Cu (Fm-3m), Bi solute atom at the (111) surface, unreconstructed vicinal (557), A-type steps, 12.4 Å terraces, Bi substituting for a step-edge Cu atom, one per 7.6 Å of step length | DFT (PBEsol) (remark: converged only to about 0.04 eV) | change in work function (Φ − Φ_clean): -0.07 eV
Ru (P63/mmc), W solute atom at the (0001) surface, substitutional W on a mid-terrace top-layer Ru site, one every 8.1 Å along the step direction, B-type step (close-packed, triangular microfacet), unreconstructed stepped (01-19) surface with alternating A/B steps and terraces averaging 10.5 Å wide | DFT (PBEsol) (remark: converged only to about 0.04 eV) | change in work function (Φ − Φ_clean): 0.00 eV